{"compound": "Hf3B4", "space_group": "Immm", "method": "HSE", "volume [Å³/atom]": 11.6}
{"compound": "In4Ag2Ti", "space_group": "P4/mmm, tetragonal", "method": "GGA-PBEsol", "volume [Å³/atom]": 20.6}
{"compound": "PdNiAs", "space_group": "P-62m", "method": "r2SCAN+rVV10", "volume [Å³/atom]": 13.6}
{"compound": "In4BAs5", "space_group": "I-4, tetragonal", "method": "HSE", "volume [Å³/atom]": 24.6}
{"compound": "ZrWAg", "space_group": "P4/nmm", "method": "PET-OMAD-S (machine-learned potential)", "volume [Å³/atom]": 17.8}
{"compound": "ZnBe3SeTe3", "space_group": "R3m, rhombohedral", "method": "r²SCAN", "volume [Å³/atom]": 22.7}
{"compound": "Fe3Ti2S4", "space_group": "Cm, monoclinic", "method": "PET-OMat-S (machine-learned potential)", "volume [Å³/atom]": 15.2}
{"compound": "Mo2P3", "space_group": "P-6m2", "method": "HISS", "volume [Å³/atom]": 15.0}
{"compound": "Al2Ga2P3Sb", "space_group": "C2, monoclinic", "system": "at 1.5 GPa", "method": "r²SCAN", "volume [Å³/atom]": 21.9}
{"compound": "Rb2PN5", "space_group": "Fmmm", "method": "r2SCAN+D3(BJ)", "volume [Å³/atom]": 19.5}
{"compound": "Ag2La2Sr2Se3S3", "space_group": "Cm, monoclinic", "method": "PET-OMAD-S (machine-learned potential)", "volume [Å³/atom]": 25.7}
{"compound": "ZnGeO3 (zinc metagermanate)", "space_group": "Amm2, orthorhombic", "system": "+2.4% uniaxial strain along [010]", "method": "rigid-ion Morse (force field)", "volume [Å³/atom]": 14.1}
{"compound": "Sr2BaO3", "space_group": "Immm, orthorhombic", "method": "MACE-MPA-0 (machine-learned potential)", "volume [Å³/atom]": 19.0}
{"compound": "In2AuLaSi", "space_group": "Imm2, orthorhombic", "method": "MACE-MPA-0 (machine-learned potential)", "remark": "doubtful: it relaxed to a cell whose proportions differ from the given one's by over 8%", "volume [Å³/atom]": 23.6}
{"compound": "Cu3Pt", "space_group": "Pmm2", "method": "r²SCAN", "volume [Å³/atom]": 12.6}
{"compound": "SnAlO3", "space_group": "P-31m, trigonal", "method": "MS-PBEl", "volume [Å³/atom]": 14.1}